Computed values

DFT-PBEsol gives TiAl3-type TaGa3 (+1% (001) biaxial strain) a strain normal to the (001) plane of -0.518 %.
DFT-PBEsol gives Ge2SiN4 (space group I-42d) (+2% biaxial strain in the (001) plane) a strain normal to the (001) plane of -2.151 %.
DFT-PBEsol predicts that Zn2SSe (space group #115) (-2.4% (001) biaxial strain) has a strain normal to the (001) plane of 2.822 %.
DFT-r2SCAN predicts that ThCu2Sn2 intermetallic (space group #129) (-1% (001) biaxial strain) has a strain normal to the (001) plane of 1.163 %.
DFT-r2SCAN gives BaCuRuAs2 (barium copper ruthenium arsenide) (space group #119) (+1.5% (001) biaxial strain) a strain normal to the (001) plane of -1.744 %.
DFT-r2SCAN predicts that NaNb4O5F (space group #123) (+1% (001) biaxial strain) has a strain normal to the (001) plane of -0.542 %.
DFT-PBEsol gives RbMnSb (rubidium manganese antimonide) (space group #129) (+3% (001) biaxial strain) a strain normal to the (001) plane of -3.081 %.
DFT-PBEsol predicts that NiAl7 (space group I4/mmm) (+2.4% biaxial strain in the (001) plane) has a strain normal to the (001) plane of -1.090 %.
DFT-PBE predicts that paramelaconite (Cu4O3) (-4.5% (001) biaxial strain) has a strain normal to the (001) plane of 4.708 %.
DFT-r2SCAN gives Hf3ZrC2N2 (space group #139) (-0.75% (001) biaxial strain) a strain normal to the (001) plane of 0.309 %.
DFT-PBEsol gives SiGe (space group #45) (+3.6% (001) biaxial strain) a strain normal to the (001) plane of -1.929 %.
DFT (LDA) gives KNa3Ga6 (space group I4mm) (-1.5% biaxial strain in the (001) plane) a strain normal to the (001) plane of 0.674 %.
DFT-PBE predicts that Ba2SnTiO6 (barium tin titanium oxide) (space group #123) (-3% (001) biaxial strain) has a strain normal to the (001) plane of 2.261 %.
DFT-r2SCAN predicts that Na2CO3 (space group C2/m) (-1.5% biaxial strain in the (001) plane) (remark: doubtful) has a strain normal to the (001) plane of 1.500 %.
DFT-PBE gives MnS (space group I-4m2) (-2.25% biaxial strain in the (001) plane) a strain normal to the (001) plane of 3.066 %.
PBE+D3(BJ) predicts that In2SbBi (space group P4mm) (+2.25% biaxial strain in the (001) plane) has a strain normal to the (001) plane of -3.113 %.